r2SCAN + T-matrix and Boltzmann transport predicts that the point defect P_O in α-Ga2O3 (orientationally averaged, +5 charge state, P displaced on relaxation into an interstitial–vacancy-like pair, without phonon–carrier scattering) (remark: this method missed its lab check on dopants that give free carriers; the defect's scattering is probably a little low) has a defect density threshold for 10% suppression of κph at room temperature of 1.3e+19 cm⁻³ and a defect density threshold for 50% suppression of κph at room temperature of 2e+20 cm⁻³.